Calculated properties

[DFT (LDA)] O (space group R-3m), at 1.5 GPa: maximum local spin moment = 0.613 Bohr magnetons